Computed values

| crystal | case | functional | remark | lower limit of log10 of the uptake rate on TiN(100) over that on SiO2 (350 °C) | upper limit of log10 of the uptake rate on TiN(100) over that on SiO2 (350 °C) |
|---|---|---|---|---|---|
| pristine TiN(100) against an amorphous SiO2 surface carrying 4.1 OH groups per nm² | initial uptake of (2,4-dimethylpentadienyl)(ethylcyclopentadienyl)ruthenium after the inhibitor bis(dimethylamino)dimethylsilane (100 Pa; a full layer wherever it stays), precursor pressure of 10 Pa | transition-state theory on optB88-vdW//r2SCAN+rVV10 (no better than guessing on published processes) | r2SCAN+rVV10 missed its lab check on sticking probabilities; first steps on ideal surfaces, not a film's selectivity; one patch of a glass that a learned potential made; the limits are for a further step that takes 1 s or no time; the slab has a lower form; this approach missed its lab check on selectivity; uptake on SiO2 is rough; uptake on TiN(100) may be too low | 2.2 | 5.6 |